## Ru(0001), with a quarter layer of O in hcp hollows (2×2), Br atom (bonded to 3 Ru of the surface) of reacted HBr (split into Br (on Ru) and H (on Ru)), coverage 0.99 per nm²
r2SCAN ΔSCF on r2SCAN+rVV10 geometries results
remark: not checked against measurements; other products may be lower
BE(Br 3d5/2) + Φ(adsorbate-free surface) − BE(Br 3d5/2, Br bonded to H in HBr gas): -3.05 eV
initial-state contribution to the Br 3d5/2 core-level shift relative to Br bonded to H in gas-phase HBr, with the work function of the adsorbate-free surface added: 1.11 eV
final-state effect on the Br 3d5/2 core-electron binding energy shift from Br bonded to H in gaseous HBr, with energy scales aligned by adding the adsorbate-free surface's work function: -4.16 eV

## non-crystalline Al₂O₃ carrying 7.2 OH per nm² of surface, Br atom (bonded to Hf; one of 3 alike) of intact adsorbed HfBr4, areal coverage of 0.90 per square nanometer
HSE06 ΔSCF on r2SCAN+rVV10 geometries results
remark: not checked against measurements; one small patch, and a learned potential made the glass; the surface is metastable, as it has a lower form; a bond of the surface opens
Br 3d5/2 CLS vs. Hf-bonded Br in gas-phase HfBr₄: -3.03 eV

## clean Cu(111), Br atom (in Br3Si; bonded to Si, and to Cu of the surface; one of 2 alike) of reacted SiBr4 (split into Br3Si (on Cu) and Br (on Cu)), areal coverage of 1.14 per square nanometer
r2SCAN ΔSCF on r2SCAN+rVV10 geometries results
remark: not checked against measurements; other products may be lower
BE(Br 3d5/2) + Φ(adsorbate-free surface) − BE(Br 3d5/2, Br bonded to Si in SiBr₄ gas): -2.65 eV
initial-state contribution to the Br 3d5/2 core-level shift relative to Br bonded to Si in gas-phase SiBr₄, with the work function of the adsorbate-free surface added: -0.02 eV
final-state effect on the Br 3d5/2 core-electron binding energy shift from Br bonded to Si in gaseous SiBr₄, with energy scales aligned by adding the adsorbate-free surface's work function: -2.63 eV